compound & system & functional & remark & result \\
\hline
Zn-doped wurtzite GaN with 18.8% cation substitution and compensating N vacancies on 6.25% of N sites & no applied stress, one SQS realization with cell contents Ga39Zn9N45 & r2SCAN+rVV10 & - & density (ρ) 5.856 g/cc; effective polar phonon wavenumber perpendicular to c 546 cm⁻¹; effective polar phonon frequency along c 509 cm⁻¹ \\
glassy SiO2 of low density & one Cl2 molecule, at the bottleneck of one simulation cell, within a ring of 10 Si and 10 O, centered 2.78 Å from the nearest atom of the unperturbed glass, shortest contact Cl···O 2.86 Å & transition-state theory on r2SCAN+rVV10 & not checked against measurements; the glass is a bond-switching model; uncertain by an order of magnitude or more; a real film may be far more permeable & log10(P in mol/m/s/Pa) for the given cell, dilute-gas regime, 200 °C -14.7; log10(P in mol/m/s/Pa) for the given cell, dilute-gas regime, 400 °C -14.7; log10(P in mol/m/s/Pa) for the given cell, dilute-gas regime, 900 °C -14.6 \\